DFT results

crystal; system; theory; remark; areal density of contacts from the film's Hf to the electrode's N [per nm²]; shortest length of contacts from the film's Hf to the electrode's N [Å]; mean length of contacts from the film's Hf to the electrode's N [Å]; areal density of contacts from the film's Zr to the electrode's N [per nm²]; shortest length of contacts from the film's Zr to the electrode's N [Å]; mean length of contacts from the film's Zr to the electrode's N [Å]
shorted FeCAP made of (001)-oriented Pca21 Hf0.5Zr0.5O2 and (111)-oriented, nitrogen-terminated TiN electrodes; 8 cation planes thick, ordered alloy, rock-salt TiN strained to fit the film, abrupt single-domain model, polarization counted from cubic fluorite, with 1/2 O removed for each outermost cation at its top interface, polarized away from the top interface, at the interface that the polarization points away from; r2SCAN+rVV10; not checked against measurements; 5.0; 2.11; 2.31; 5.0; 2.18; 2.31